Task: estimate the HISS result for a V_O–2H complex near the Al2O3/GaN(0001) interface (0.8 Å into amorphous Al2O3 from interface 1 (Ga face, (0001), of GaN)) (remark: one site in one model; the passivant doesn't stay bonded at the defect; a nearby site is lower; a lower state of another sort isn't counted; the same calculation in HSE06 missed its lab check).
Answer: transition level above valence band of GaN (+4/+2) 1.20 eV